Computed values

According to r2SCAN, tetragonal Ca-Zn-In compound CaZn₃In [I4mm] (+2% biaxial (100) strain at constant perpendicular cell length) has a DOS within ~0.2 eV of EF of 0.409 states/eV per atom, a strain energy of 5.881 meV/atom and a mean in-plane normal stress in the tension-positive convention of 2.360 GPa.
At the rev-vdW-DF2 level, trigonal TiSnPtSe₆ (titanium tin platinum selenide) [P3m1] (uniaxial [11̄00] strain of +2%, laterally clamped) shows a DOS within ~0.2 eV of EF of 0.268 states/eV per atom, a strain energy of 3.226 meV/atom and a uniaxial stress σ (positive in tension) of 2.275 GPa.
At the r2SCAN level, tetragonal Nb-Pt compound Nb₇Pt [I4/mmm] shows a DOS within ~0.2 eV of EF of 0.738 states/eV per atom.
According to MS-PBEl, Sc2Ni4AlSi3 [P-4m2] (+3.38% shear strain between [110] and [001]) has a DOS within ~0.2 eV of EF of 0.552 states/eV per atom.
According to LDA, orthorhombic Nb₃PbC (niobium lead carbide) [Cmcm] has a DOS within ~0.2 eV of EF of 0.619 states/eV per atom.
At the rev-vdW-DF2 level, tetragonal Nb-Fe-Ir compound Nb₄FeIr₃ [I4/mmm] shows a DOS within ~0.2 eV of EF of 1.003 states/eV per atom.
At the OFR2 level, W2CoCuAl4 [R-3m] shows a DOS within ~0.2 eV of EF of 0.667 states/eV per atom.
At the PBEsol level, orthorhombic Y₃Si₇ (yttrium silicide) [Cmmm] shows a DOS within ~0.2 eV of EF of 0.332 states/eV per atom.
At the PBEsol+D3(BJ) level, tetragonal Sr-Ca compound Sr₅Ca [P4/mmm] shows a DOS within ~0.2 eV of EF of 1.130 states/eV per atom.
At the PBEsol level, orthorhombic Mn-Pt-Ni compound MnPt₂Ni₅ [Cmmm] shows a DOS within ~0.2 eV of EF of 1.379 states/eV per atom, a spin polarization near EF of -42.49 % and a largest on-site spin moment of 3.276 μB.
At the PBEsol level, rhombohedral Ag-Pd-Sn compound Ag₅PdSn₂ [R3m] shows a DOS within ~0.2 eV of EF of 0.301 states/eV per atom.
At the rev-vdW-DF2 level, 1T-HfTe₂ [P3̄m1] (-2.4% (0001) biaxial strain) shows a DOS within ~0.2 eV of EF of 0.312 states/eV per atom, a mean Fermi velocity ⟨vF⟩ of 5.393 10⁵ m/s, a strain energy of 9.710 meV/atom and a mean in-plane normal stress in the tension-positive convention of -2.057 GPa.
According to PBEsol, RuPdSi4 [R-3m] has a DOS within ~0.2 eV of EF of 0.353 states/eV per atom.
According to PBEsol+SOC, CoNiInSb [Pmma] (-1.5% biaxial strain in the (100) plane) has a DOS within ~0.2 eV of EF of 0.785 states/eV per atom, a largest on-site spin moment of 0.468 μB and a largest magnitude of the atomic orbital moment μL of 0.040 μB.
According to HSE06, Lu2Pt2In [P4/mbm] (remark: doubtful) has a DOS within ~0.2 eV of EF of 0.365 states/eV per atom.
According to v2-sregTM, orthorhombic Hf-Pb compound HfPb₂ [Cmcm] (remark: doubtful) has a DOS within ~0.2 eV of EF of 0.395 states/eV per atom.
At the HSE06 level, hexagonal Y-Ru-Hg compound YRu₂Hg₃ [P6/mmm] (with the lattice vectors of YRu₂Zn₃) shows a DOS within ~0.2 eV of EF of 0.395 states/eV per atom, a spin polarization near EF of -10.39 %, a G_Hill of 82.52 GPa, an isotropic Young's modulus in the Voigt–Reuss–Hill (VRH) scheme of 227.6 GPa, an elastic stiffness constant C11 of 379.4 GPa and an elastic stiffness constant C12 of 286.7 GPa.
At the PBEsol level, orthorhombic V-Ta-Mn compound V₆TaMn [Cmmm] shows a DOS within ~0.2 eV of EF of 1.321 states/eV per atom.
According to MS2, rhombohedral Ag-Ru compound AgRu [R3̄m] has a DOS within ~0.2 eV of EF of 1.274 states/eV per atom, a mean Fermi velocity ⟨vF⟩ of 3.771 10⁵ m/s and an energy per atom referenced to the P4/mmm structure of -87.32 meV/atom.
According to r2SCAN, PuOs2Si2 [I4/mmm] has a DOS within ~0.2 eV of EF of 0.783 states/eV per atom, a spin polarization near EF of 20.92 % and a largest on-site spin moment of 5.055 μB.
At the r2SCAN+rVV10 level, cubic V-Cu compound VCu [Pm3̄m] (with the lattice vectors of VRu) shows a DOS within ~0.2 eV of EF of 0.838 states/eV per atom and a mean Fermi velocity ⟨vF⟩ of 2.073 10⁵ m/s.
At the r2SCAN+SOC level, A15 RhCr₃ (+1% biaxial (001) strain at constant perpendicular cell length) shows a DOS within ~0.2 eV of EF of 1.530 states/eV per atom, a strain energy of 4.805 meV/atom and a mean in-plane normal stress in the tension-positive convention of 6.181 GPa.
According to PBEsol+SOC, cubic CaNbO₃ (calcium niobium oxide) [Pm3̄m] (with the lattice vectors of CaVO₃) has a DOS within ~0.2 eV of EF of 0.192 states/eV per atom.
According to r2SCAN, TiNiCu4Al2 [Pmmm] (-2% biaxial strain in the (010) plane) has a DOS within ~0.2 eV of EF of 0.577 states/eV per atom.
At the LDA level, hexagonal Fe-Co-Pt compound FeCo₄Pt [P6/mmm] shows a DOS within ~0.2 eV of EF of 0.855 states/eV per atom, a spin polarization near EF of -61.62 % and a largest on-site spin moment of 2.587 μB.
According to PBEsol, Pd3GeSe5 [R3] has a DOS within ~0.2 eV of EF of 0.368 states/eV per atom.
According to HSE06, cubic V-Ru-Co-Ga compound VRuCoGa [F4̄3m] has a DOS within ~0.2 eV of EF of 0.310 states/eV per atom, a spin polarization near EF of 99.90 % and a largest on-site spin moment of 1.561 μB.
At the r2SCAN level, hexagonal Mo₂Ga₂C (molybdenum gallium carbide) [P6₃/mmc] (-0.8% uniaxial deformation along [0001]) shows a DOS within ~0.2 eV of EF of 0.395 states/eV per atom, a strain energy of 0.772 meV/atom and a uniaxial stress σ (positive in tension) of -2.471 GPa.
According to optB86b-vdW, L12 PtNi3 [Pm-3m] has a DOS within ~0.2 eV of EF of 1.642 states/eV per atom, a mean Fermi velocity ⟨vF⟩ of 2.520 10⁵ m/s, a spin polarization near EF of -59.01 % and a largest on-site spin moment of 0.659 μB.
At the HLE17 level, MgCoIrSn [F-43m] (+3% biaxial strain in the (110) plane) shows a DOS within ~0.2 eV of EF of 0.469 states/eV per atom, a mean Fermi velocity ⟨vF⟩ of 5.842 10⁵ m/s, a spin polarization near EF of -11.79 % and a largest on-site spin moment of 1.396 μB.
According to r2SCAN, tetragonal Sb₂Al₂NAs₃ [P4̄m2] has a DOS within ~0.2 eV of EF of 0.407 states/eV per atom.
According to optPBE-vdW, Pt3Cu4 [R3m] has a DOS within ~0.2 eV of EF of 0.495 states/eV per atom.